Simulation summary

Mg2InSbTe2 (P3m1, trigonal), start: r²SCAN, carriers: holes by G₀W₀@r²SCAN (remark: or more) -> G₀W₀ quasiparticle hole mass in the direction of largest mass 50 m₀